Simulation summary

InGaZnO4, recoiling O atom, layered, Ga/Zn-ordered structure, axes b < a < c, bonded to 1 Ga and 3 In, 182-atom cell at 0 K, kicked about 3° off [001], 56° from pointing at a bonded neighbour, on a line that passes 1.7 Å from the O atom 4.5 Å ahead, one trajectory after a recoil of 15.7 eV; r²SCAN molecular dynamics (remark: may be off, as a trajectory didn't conserve energy well); kinetic energy of the struck atom (at 27.37 fs) 2.98 eV; kinetic energy of the struck atom (at 43.29 fs) 0.70 eV; kinetic energy of the struck atom (at 63.42 fs) 0.14 eV; kinetic energy of the struck atom (at 94.01 fs) 0.02 eV; kinetic energy of the struck atom (at 139.01 fs) 0.04 eV; kinetic energy of the struck atom (at 210.26 fs) 0.00 eV
indium monophosphide in F-43m, lattice In atom given an initial recoil energy, bonded to 4 P, 144-atom cell at 0 K, kicked along [-1 -0.72 0.65], 11° from pointing at a bonded neighbour, on a line that passes 0.5 Å from the P atom 2.5 Å ahead, one trajectory after a recoil of 17.2 eV; r²SCAN molecular dynamics; kinetic energy of the struck atom (at 73.48 fs) 2.29 eV; kinetic energy of the struck atom (at 110.25 fs) 1.04 eV; kinetic energy of the struck atom (at 166.73 fs) 0.36 eV; kinetic energy of the struck atom (at 251.06 fs) 0.13 eV; kinetic energy of the struck atom (at 370.88 fs) 0.92 eV; kinetic energy of the struck atom (at 557.96 fs) 1.76 eV
InGaAs2, recoiling In atom, CuAu-ordered zinc blende structure, bonded to 4 As, 144-atom cell at 0 K, kicked about 3° off [-1-1-1], 67° from pointing at a bonded neighbour, on a line that passes 2.1 Å from the As atom 4.3 Å ahead, one trajectory after a recoil of 9.09 eV; r²SCAN molecular dynamics (remark: may be off, as a trajectory didn't conserve energy well); kinetic energy of the struck atom (at 840.73 fs) 0.00 eV
gallium monophosphide in F-43m, lattice Ga atom given an initial recoil energy, bonded to 4 P, 144-atom cell at 0 K, kicked along [1 1 0.17], 28° from pointing at a bonded neighbour, on a line that passes 0.5 Å from the Ga atom 3.8 Å ahead, one trajectory after a recoil of 35.7 eV; r²SCAN molecular dynamics; kinetic energy of the struck atom (at 652.97 fs) 0.74 eV; kinetic energy of the struck atom (at 976.46 fs) 0.29 eV; kinetic energy of the struck atom (at 1466.91 fs) 0.08 eV
hafnium(IV) oxide, lattice O atom given an initial recoil energy, monoclinic baddeleyite structure, axes a < b < c, β = 99°, bonded to 3 Hf, 192-atom cell at 0 K, kicked about 3° off [100], 34° from pointing at a bonded neighbour, on a line that passes 1.1 Å from the O atom 2.8 Å ahead, one trajectory after a recoil of 27.1 eV; r²SCAN molecular dynamics; kinetic energy of the struck atom (at 27.69 fs) 7.08 eV; kinetic energy of the struck atom (at 42.15 fs) 1.53 eV; kinetic energy of the struck atom (at 62.41 fs) 0.86 eV; kinetic energy of the struck atom (at 93.14 fs) 0.52 eV; kinetic energy of the struck atom (at 138.98 fs) 0.87 eV; kinetic energy of the struck atom (at 208.72 fs) 0.05 eV
tungsten(IV) selenide, lattice Se atom given an initial recoil energy, 2H polytype, bonded to 3 W, 150-atom cell at 0 K, at r2SCAN+rVV10's lattice, kicked along [0.8 -1 0.2 -0.14], 60° from pointing at a bonded neighbour, on a line that passes 1.5 Å from the Se atom 3.0 Å ahead, one trajectory after a recoil of 15.7 eV; r²SCAN molecular dynamics (remark: may be off, as a trajectory didn't conserve energy well); kinetic energy of the struck atom (at 697.46 fs) 0.06 eV; kinetic energy of the struck atom (at 1042.46 fs) 0.03 eV
diantimony tritelluride, lattice Te atom given an initial recoil energy, tetradymite structure, bonded to 3 Sb, 140-atom cell at 0 K, at r2SCAN+rVV10's lattice, kicked about 3° off the line of one of its bonds, away from that neighbour, 86° from pointing at a bonded neighbour, 122° from the c axis, on a line that passes 1.2 Å from the Te atom 3.7 Å ahead, one trajectory after a recoil of 11.9 eV; r²SCAN molecular dynamics; kinetic energy of the struck atom (at 885.47 fs) 0.15 eV
boron nitride in F-43m, lattice B atom given an initial recoil energy, bonded to 4 N, 184-atom cell at 0 K, kicked about 3° off [111], 3° from pointing at a bonded neighbour, on a line that passes 0.1 Å from the N atom 1.6 Å ahead, one trajectory after a recoil of 39.1 eV; r²SCAN molecular dynamics; kinetic energy of the struck atom (at 23.12 fs) 2.15 eV; kinetic energy of the struck atom (at 35.03 fs) 0.31 eV; kinetic energy of the struck atom (at 51.66 fs) 1.65 eV; kinetic energy of the struck atom (at 78.57 fs) 0.27 eV; kinetic energy of the struck atom (at 114.45 fs) 0.17 eV